Calculated properties

1. tetragonal Sr3Ca3Mn5TiO18 in No. 82: r2SCAN+U maximum on-site magnetic moment 2.53 μB, magnetisation μ_0M 0.11 T, magnetic energy difference ΔE = E_other − E_FM (lowest-energy other order) -42 meV per magnetic atom
2. tetragonal scandium tantalum oxide (ScTaO4) in No. 109: r²SCAN electron self-trapping energy 0.27 eV, self-trapped electron level depth 0.79 eV
3. cubic lanthanum thorium germanide (La2Th2Ge3) in No. 199: r²SCAN mean atomic volume 28 Å3/atom
4. orthorhombic Mg2Zn7InSbTeO16 in No. 20, Li_Zn defect: the study of a defect (r2SCAN, against HSE06's band edges, with one trapped carrier's self-interaction removed) formation energy of the defect with the Fermi level at mid-gap, under growth conditions that favour it 1.01 eV
5. monoclinic TlHo2(AsO4)3 (010) surface in No. 15: band alignment in G0W0 (on r2SCAN's bands) (remark: 4f levels left out) IP (G0W0) 9.35 eV, G0W0 electron affinity of the most stable surface 5.35 eV
6. tetragonal calcium yttrium selenide (CaY2Se4) in No. 122: r²SCAN ε_∞ (r2SCAN) 7.85
7. monoclinic RbFeAs2O7 in No. 14: r2SCAN+U net magnetic moment μ 0.0 μ_B/atom
8. orthorhombic lithium magnesium gallium phosphide (LiMgGaP2) in No. 43, (010) surface plane: r²SCAN surface energy γ 0.7 J/m^2
9. tetragonal ZnAl2GeN4 in No. 121: r²SCAN theoretical direct band gap 3.37 eV
10. Li2UN2 in P-3m1, neutral N vacancy, N-rich: r2SCAN+D4 E_form 4.3 eV
11. Er2NiRuSn2SiTe in P4/nmm: r²SCAN mean atomic volume 21 Å3/atom
12. monoclinic K8FeSb7S16 in No. 5: HSE06 theoretical direct band gap 1.93 eV, theoretical energy gap including spin-orbit interaction 1.92 eV
13. monoclinic yttrium scandium iridium sulfide (Y2ScIrS6) in No. 14: r²SCAN net magnetic moment μ 0.0 μ_B/atom
14. V5S8 in P2/m, no spin: r²SCAN mean atomic volume 16 Å3/atom
15. tetragonal ordered BeGe0.5Si0.5As2 (102) surface in No. 82: r²SCAN surface energy γ 1.0 J/m^2
16. monoclinic Li4Sc3Zr7Ir8Cu3Sn6Sb4 (001) surface in No. 6: r²SCAN (remark: may be polar) surface energy γ 1.6 J/m^2
17. monoclinic MgZnAl2GeTe3 in No. 7: r2SCAN, without spin-orbit coupling, over all directions average electron effective mass 0.37 m_0
18. cubic zinc vanadium oxide (Zn3V2O8) in No. 212: r2SCAN+U mean atomic volume 11 Å3/atom
19. cubic silver bismuth selenide (AgBi5Se8) in No. 216: r2SCAN+rVV10 net magnetic moment μ 0.0 μ_B/atom
20. hexagonal molybdenum beryllium boride (MoBeB) in No. 194, (10-12) surface plane: LDA work function φ 5.0 eV
21. monoclinic lithium rhodium oxide (LiRh2O4) in No. 14, (012) surface plane: r²SCAN (remark: may be polar) surface energy γ 1.4 J/m^2
22. monoclinic Si9O4N7 (10-2) surface in No. 4: r²SCAN (remark: may be polar) surface energy γ 2.5 J/m^2
23. trigonal thallium nickel cobalt sulfide (Tl2Ni3CoS6) in No. 164: r²SCAN mean atomic volume 18 Å3/atom
24. tetragonal CsSr2Ni2Ir4Ge2Si2As2 in No. 139: r²SCAN weighted surface energy γ̄ (Wulff shape) 0.64 J/m^2, surface area fraction of the dominant form on the equilibrium crystal shape 60 %, flatness of the Wulff construction 3.25, elongation of the Wulff shape 1, Wulff shape sphericity Ψ 0.73, E_form (5 nm NP) -0.544 eV per atom